DFT results

DFT-HSE06 gives Ga4As3P (P-43m) (remark: doubtful: it includes the strain energy of another functional's geometry) an energy of mixing from GaP and GaAs in the F-43m structure of 6.078 meV/atom.